Computed values

| compound | case | theory | remark | gallium-71 quadrupolar coupling C_Q [MHz] |
|---|---|---|---|---|
| amorphous In-Ga-Zn oxide (In:Ga:Zn = 4:2:3) | Ga atom (bonded to 4 O at 1.82 to 1.92 Å), defect-free, quenched sample 4 | HSE06 on r2SCAN geometries | such values missed their lab check; a learned potential made the glass | -21.3 |